Calculated properties

Within PBEsol, lithium in an interstitial position in monoclinic hafnium oxide [No. 14] (in the q = +1 charge state) is found to have a minimum lithium–oxygen separation r_min of 1.81 Å, a radial force constant of the shortest Li–O pair of 4.4 eV/Å², a distance between Li and its 2nd closest neighboring O atom of 1.86 Å, a Li–O stretching force constant for the 2nd nearest O atom of 3.1 eV/Å², a 3rd shortest Li–O interatomic distance of 2.05 Å and a Li–O stretching force constant for the 3rd nearest O atom of 0.3 eV/Å².